Compound	Symmetry	Case	Method	Remark	Isotropic component of the nickel-61 hyperfine tensor [MHz]
tetragonal SrTiO3	I4/mcm	Ni on Ti's site, charge -1, spin 1/2, about C1 symmetry, nucleus: Ni with 6 O at 1.90 to 2.06 Å, part of the defect and with the most spin	r²SCAN on HSE06 geometries	transition-metal guests' couplings missed their lab check; much of the isotropic part may be the PAW potential's error; some of the distortion may be the host's own; the orbital term is left out, and may be large	45.8